DFT results

## CrMo2Os6Si3 (space group Immm)
HSE06 results
density of states within about 0.4 eV of the Fermi level: 0.577 states/eV per atom

## TaNbAu10 (space group C2/m)
r²SCAN results
density of states within about 0.4 eV of the Fermi level: 0.648 states/eV per atom
highest zone-centre vibration of the computed cell: 165.3 cm⁻¹
energy of mixing from NbAu5 and TaAu5 in the Cmmm structure: -0.880 meV/atom

## ScPt2Ag (space group P4/mmm)
r2SCAN+rVV10 results
density of states within about 0.4 eV of the Fermi level: 0.177 states/eV per atom

## TaWPd6 (space group Cmmm)
PBEsol results
density of states within about 0.4 eV of the Fermi level: 0.498 states/eV per atom
shear modulus (Hill average): 105.8 GPa
Young's modulus (Hill average): 278.3 GPa
highest zone-centre vibration of the computed cell: 240.8 cm⁻¹
energy of mixing from TaPd3 and WPd3 in the I4/mmm structure: -5.728 meV/atom
Poisson's ratio (Hill average): 0.315

## ScNi3B2 (space group P6/mmm)
PBEsol results
density of states within about 0.4 eV of the Fermi level: 0.649 states/eV per atom
highest zone-centre vibration of the computed cell: 687.6 cm⁻¹

## AlCd (space group P-3m1), (2,2) superlattice
MS0 results
density of states within about 0.4 eV of the Fermi level: 0.330 states/eV per atom

## Hf3Al5B (space group R32)
HSE06 results
density of states within about 0.4 eV of the Fermi level: 0.317 states/eV per atom

## Nb (space group Pm-3n)
WC results
density of states within about 0.4 eV of the Fermi level: 1.406 states/eV per atom

## ordered Sr2Zn0.5Cd0.5 (space group Cmmm)
HSE06 results
density of states within about 0.4 eV of the Fermi level: 0.777 states/eV per atom
shear modulus (Hill average): 10.97 GPa
Young's modulus (Hill average): 27.19 GPa
highest zone-centre vibration of the computed cell: 115.5 cm⁻¹
Poisson's ratio (Hill average): 0.240
longitudinal speed of sound in a polycrystal: 2.961 km/s

## Au (space group Fm-3m)
r2SCAN+SOC results
density of states within about 0.4 eV of the Fermi level: 0.282 states/eV per atom

## TiZn2Si (space group C2/m)
r²SCAN results
density of states within about 0.4 eV of the Fermi level: 0.312 states/eV per atom

## Hf2VPd2 (space group I4/mmm)
BLYP results
density of states within about 0.4 eV of the Fermi level: 0.778 states/eV per atom
spin polarisation near the Fermi level: -11.76 %
largest spin moment on one atom: 1.839 μB

## HfMoSn2S8 (space group C2/m), at 2 GPa
AM05 results
density of states within about 0.4 eV of the Fermi level: 0.451 states/eV per atom

## ordered Ta0.5Nb0.5PtPd4 (space group C2/m)
r²SCAN results
density of states within about 0.4 eV of the Fermi level: 0.602 states/eV per atom

## AlBiSe2 (space group C2/c), with the lattice vectors of AlBiS2
r²SCAN results
density of states within about 0.4 eV of the Fermi level: 0.107 states/eV per atom
highest zone-centre vibration of the computed cell: 423.4 cm⁻¹

## TaAu (space group P4/mmm)
HSE06 results
density of states within about 0.4 eV of the Fermi level: 0.510 states/eV per atom
highest zone-centre vibration of the computed cell: 162.9 cm⁻¹

## Gd3Pd5RhIn3 (space group Imm2)
r²SCAN results
density of states within about 0.4 eV of the Fermi level: 0.555 states/eV per atom
spin polarisation near the Fermi level: 2.24 %
highest zone-centre vibration of the computed cell: 149.3 cm⁻¹
largest spin moment on one atom: 7.111 μB
energy of mixing from GdPd2In and GdRh2In in the Fm-3m structure: 11.58 meV/atom

## SrIrZn2 (space group Cm)
HSE06 results
density of states within about 0.4 eV of the Fermi level: 0.405 states/eV per atom

## YPbGe (space group Pm)
optB88-vdW results
remark: doubtful
density of states within about 0.4 eV of the Fermi level: 0.460 states/eV per atom

## Al3N2P (space group P3m1)
PBEsol results
density of states within about 0.4 eV of the Fermi level: 0.068 states/eV per atom
shear modulus (Hill average): 66.40 GPa
Young's modulus (Hill average): 171.7 GPa
elastic constant C11: 228.4 GPa
elastic constant C12: 87.59 GPa
elastic constant C13: 88.26 GPa

## MgCd2TeSe2 (space group C2/m)
PBEsol results
density of states within about 0.4 eV of the Fermi level: 0.191 states/eV per atom
highest zone-centre vibration of the computed cell: 234.3 cm⁻¹

## W3VSi2C6 (space group P3m1)
r²SCAN results
density of states within about 0.4 eV of the Fermi level: 0.475 states/eV per atom

## Ga3Al2Bi4Sb (space group P1)
LDA results
density of states within about 0.4 eV of the Fermi level: 0.048 states/eV per atom
energy of mixing from Ga3Al2Sb5 and Ga3Al2Bi5 in the C2 structure: 2.832 meV/atom

## LuTi2Al4 (space group I4/mmm)
LDA results
density of states within about 0.4 eV of the Fermi level: 0.935 states/eV per atom

## CaLuRh2 (space group Cmmm)
PBEsol results
density of states within about 0.4 eV of the Fermi level: 0.367 states/eV per atom
highest zone-centre vibration of the computed cell: 236.1 cm⁻¹

## In7NSb6 (space group R3m)
r²SCAN results
density of states within about 0.4 eV of the Fermi level: 0.126 states/eV per atom

## CaLa2Co2 (space group P2/m)
r²SCAN results
density of states within about 0.4 eV of the Fermi level: 1.171 states/eV per atom
highest zone-centre vibration of the computed cell: 213.7 cm⁻¹

## Sn2Pb9Si (space group P3m1)
r²SCAN results
density of states within about 0.4 eV of the Fermi level: 0.227 states/eV per atom
shear modulus (Hill average): 13.04 GPa
Young's modulus (Hill average): 34.58 GPa
elastic constant C11: 52.64 GPa
elastic constant C12: 25.41 GPa
elastic constant C13: 21.10 GPa

## Sn3VS7Te (space group P3m1), with the lattice vectors of Sn3ZrS7Te
BEEF-vdW results
remark: doubtful: it relaxed to a cell whose proportions differ from the given one's by over 8%
density of states within about 0.4 eV of the Fermi level: 0.274 states/eV per atom
spin polarisation near the Fermi level: 59.21 %
largest spin moment on one atom: 1.481 μB

## RuPdAl2 (space group P4/mmm)
WC results
density of states within about 0.4 eV of the Fermi level: 0.266 states/eV per atom

## Ta2V2WRu (space group P4mm)
LDA (VWN) results
density of states within about 0.4 eV of the Fermi level: 0.697 states/eV per atom

## V3CN2 (space group Ima2), with the lattice vectors of Ta3CN2
PBEsol results
density of states within about 0.4 eV of the Fermi level: 0.442 states/eV per atom